Calculations on the recoil ejection of Si from the surface of bare 4H-SiC(11-20) (one trajectory with 14.0 eV imparted along the outward normal to Si lying 0.23 Å below the uppermost atom and held to the surface by 3 Si-C bonds, 1.07 nm² surface cell at 0 K) with r²SCAN molecular dynamics yield a kinetic energy of the Si along the normal (at 54.75 fs) of 1.64 eV, a kinetic energy of the Si along the normal (at 69.74 fs) of 1.07 eV and a kinetic energy of the Si along the normal (at 90.53 fs) of 0.80 eV.